Computed values

Crystal; Functional; Minimum hole energy for impact ionisation [eV]
2e15 cm-3 doped 3C-Al₃GaN₄ of thickness 10 µm; Golden-rule ionisation rates on PBE orbitals with energies corrected to HSE06; 5.41
10 µm of 2H-C, doped to 5e15 cm⁻³; Golden-rule ionisation rates on PBE orbitals with energies corrected to HSE06; 7.91
10 µm of 3C-GaN, doped to 4e16 cm⁻³; VASP (mBJ); 4.04
10-micron film of 2H AlGaN₂ doped to a level of 2 x 10^15 per cm³; Golden-rule ionisation rates on PBE orbitals with energies corrected to HSE06; 5.57
20 µm of 2H-BP, doped to 2e15 cm⁻³; Golden-rule ionisation rates on PBE orbitals with energies corrected to HSE06; 4.07
20-micron film of 2H SiC doped to a level of 3 x 10^15 per cm³; Golden-rule ionisation rates on PBE orbitals with energies corrected to HSE06; 4.75
2e15 cm-3 doped 3C-AlN of thickness 20 µm; Golden-rule ionisation rates on PBE orbitals with energies corrected to HSE06; 5.32